DFT results

Formula & Space group & Case & Functional & Double refraction at 589 nm (if that is longer than the direct-gap wavelength) \\
\hline
CsBrF & I4/mmm & gap: HSE06, wavelength: 589, thickness: 500 & r²SCAN with independent particles and HSE06's gap, at 589 nm & 0.659 \\